## gas-phase reaction PhMe → cyclo[CCHCHCHCHCH] + CH3
ωB97M-V//PBE0-D3(BJ) results
remark: not checked against measurements
reaction enthalpy ΔrH at T = 298 K: 436.5 kJ mol⁻¹